According to DFT (r2SCAN), the Cu7Ag (110) surface (Fm-3m) (terminated by a half layer of Cu over Cu3Ag) has a surface relaxation Δz of the outer Cu atoms (relative to the slab center, outward positive) of -0.25 Å.
At the DFT (r2SCAN) level, the BaCu2Ga (0001) surface (R-3m) (terminated by a half layer of Ba over Cu) shows a surface relaxation Δz of the outer Ba atoms (relative to the slab center, outward positive) of -0.37 Å.
According to DFT (r2SCAN), the SrMgB2O5 (10-1) surface (P21/c) (terminated by O over a half layer of B4O4, O, O and Mg) has a surface relaxation Δz of the outer O atoms (relative to the slab center, outward positive) of -0.84 Å.
According to DFT (r2SCAN), the cubic antiperovskite Ca3AsN (110) surface (terminated by a half layer of Ca over CaAsN) (remark: The ionisation energy lies outside the usual range, so it may be wrong) has a surface relaxation Δz of the outer Ca atoms (relative to the slab center, outward positive) of -0.53 Å.
According to DFT (r2SCAN), the beta-Sn2P2O7 (001) surface (P-1) (terminated by Sn over O) has a surface relaxation Δz of the outer Sn atoms (relative to the slab center, outward positive) of -0.49 Å.
According to DFT (r2SCAN), the BaMn2Sn2 (001) surface (I4/mmm) (terminated by a half layer of Ba over Sn) has a surface relaxation Δz of the outer Ba atoms (relative to the slab center, outward positive) of -0.35 Å.
At the DFT (r2SCAN) level, the SrCuF6 (11-20) surface (R-3m) (terminated by 2 F over SrCuF2) (remark: The work function lies outside the usual range, so it may be wrong) shows a surface relaxation Δz of the outer F atoms (relative to the slab center, outward positive) of 0.08 Å.
At the DFT (r2SCAN) level, the Bi2(SeO3)3 (100) surface (P21/c) (terminated by O over Se) shows a surface relaxation Δz of the outer O atoms (relative to the slab center, outward positive) of -0.07 Å.
According to DFT (r2SCAN), the FeRuO4 (001) surface (P21/c) (terminated by 2 O over FeRu) has a surface relaxation Δz of the outer O atoms (relative to the slab center, outward positive) of -0.07 Å.
At the r²SCAN+rVV10 level, the (001) surface of TaTe5 (Cmcm) (ending in Te over Te and TaTe) shows a surface relaxation Δz of the outer Te atoms (relative to the slab center, outward positive) of 0.00 Å.
At the DFT (r2SCAN) level, the elpasolite Rb2NaYF6 (110) surface (terminated by a half layer of F over Rb2NaYF2) shows a surface relaxation Δz of the outer F atoms (relative to the slab center, outward positive) of -0.22 Å.
According to r²SCAN+U, the β-NiC2O4 (010) surface (terminated by 2 O over C) has a surface relaxation Δz of the outer O atoms (relative to the slab center, outward positive) of 0.05 Å.
According to DFT (r2SCAN), the (100) surface of ZnNi2O3(O2) (C2/m) (ending in Zn over O) has a surface relaxation Δz of the outer Zn atoms (relative to the slab center, outward positive) of -0.33 Å.
According to r²SCAN+rVV10, the C14H9CuNO5 (10-1) surface (P21) (terminated by CuO2H2 over C2H) has a surface relaxation Δz of the outer O atoms (relative to the slab center, outward positive) of 0.05 Å and a surface relaxation Δz of the outer Cu atoms (relative to the slab center, outward positive) of -0.17 Å.
At the DFT (r2SCAN) level, the Sc2FeSi2 (20-1) surface (C2/m) (terminated by Sc over ScSi) shows a surface relaxation Δz of the outer Sc atoms (relative to the slab center, outward positive) of -0.16 Å.
At the r²SCAN+rVV10 level, the SrLaO (001) surface (C2/m) (terminated by LaO over Sr, Sr, LaO and LaO) shows a surface relaxation Δz of the outer O atoms (relative to the slab center, outward positive) of -0.01 Å and a surface relaxation Δz of the outer La atoms (relative to the slab center, outward positive) of -0.07 Å.
At the DFT (r2SCAN) level, the BiSc3S6 (001) surface (P21/m) (terminated by Sc over S) shows a surface relaxation Δz of the outer Sc atoms (relative to the slab center, outward positive) of -0.51 Å.
According to r²SCAN+U, the (10-11) surface of BaMn2F6 (P-31m) (ending in F over F and Mn) has a surface relaxation Δz of the outer F atoms (relative to the slab center, outward positive) of -0.09 Å.
At the DFT (r2SCAN) level, the (010) surface of Sr2AgIrO6 (P-1) (ending in O over O and O) shows a surface relaxation Δz of the outer O atoms (relative to the slab center, outward positive) of -0.39 Å.
According to DFT (r2SCAN), the (110) surface of Li3NbO4 (I-43m) (ending in Li2O2 over Li2Nb) has a surface relaxation Δz of the outer Li atoms (relative to the slab center, outward positive) of -0.23 Å and a surface relaxation Δz of the outer O atoms (relative to the slab center, outward positive) of -0.04 Å.
According to r²SCAN+rVV10, the SrGaAlTe4 (210) surface (P4/nbm) (terminated by Te over Sr (out of SrGaAl), Te, Te, GaAl (out of SrGaAl) and Te) has a surface relaxation Δz of the outer Te atoms (relative to the slab center, outward positive) of 0.07 Å.
According to DFT (r2SCAN), the cubic double perovskite Rb2KBiF6 (110) surface (terminated by 2 F over Rb2KBiF2) has a surface relaxation Δz of the outer F atoms (relative to the slab center, outward positive) of -0.57 Å.
According to DFT (r2SCAN), the (011) surface of LiSrP3O9 (P-1) (ending in Li over half a plane of O, SrO and O) has a surface relaxation Δz of the outer Li atoms (relative to the slab center, outward positive) of -1.00 Å.
At the DFT (r2SCAN) level, the CaZrRuO6 (0001) surface (P-31c) (terminated by a half layer of Ca over 3 O) shows a surface relaxation Δz of the outer Ca atoms (relative to the slab center, outward positive) of -1.41 Å.
At the DFT (r2SCAN) level, the SmPt2Si2 (101) surface (P4/nmm) (terminated by a half layer of Sm over PtSi) shows a surface relaxation Δz of the outer Sm atoms (relative to the slab center, outward positive) of -0.27 Å.
At the DFT (r2SCAN) level, the orthorhombic Sr2Ge (101) surface (terminated by SrGe over Sr) shows a surface relaxation Δz of the outer Sr atoms (relative to the slab center, outward positive) of 0.25 Å and a surface relaxation Δz of the outer Ge atoms (relative to the slab center, outward positive) of -0.30 Å.
According to DFT (r2SCAN), the ordered Mg0.5Zn0.5O (010) surface (Pna21) (terminated by MgZnO2 over MgZnO2, pattern: 1 of 2 that end so) has a surface relaxation Δz of the outer O atoms (relative to the slab center, outward positive) of -0.01 Å, a surface relaxation Δz of the outer Mg atoms (relative to the slab center, outward positive) of -0.11 Å and a surface relaxation Δz of the outer Zn atoms (relative to the slab center, outward positive) of -0.25 Å.
At the DFT (r2SCAN) level, the 6H-ZnS (10-10) surface (terminated by a half layer of ZnS over ZnS) shows a surface relaxation Δz of the outer Zn atoms (relative to the slab center, outward positive) of -0.52 Å and a surface relaxation Δz of the outer S atoms (relative to the slab center, outward positive) of 0.21 Å.
At the DFT (r2SCAN) level, the La3Ti2O7 (001) surface (I4/mmm) (terminated by O over La) shows a surface relaxation Δz of the outer O atoms (relative to the slab center, outward positive) of -0.09 Å.
At the DFT (r2SCAN) level, the rock salt ErP (110) surface (terminated by ErP over ErP) shows a surface relaxation Δz of the outer Er atoms (relative to the slab center, outward positive) of -0.20 Å and a surface relaxation Δz of the outer P atoms (relative to the slab center, outward positive) of 0.04 Å.
At the DFT (r2SCAN) level, the rock salt PaN (100) surface (terminated by PaN over PaN) shows a surface relaxation Δz of the outer Pa atoms (relative to the slab center, outward positive) of -0.08 Å and a surface relaxation Δz of the outer N atoms (relative to the slab center, outward positive) of 0.02 Å.
At the DFT (r2SCAN) level, the Y5Ir3 (001) surface (P4/ncc) (terminated by a half layer of Y over 4 Y) shows a surface relaxation Δz of the outer Y atoms (relative to the slab center, outward positive) of 0.11 Å.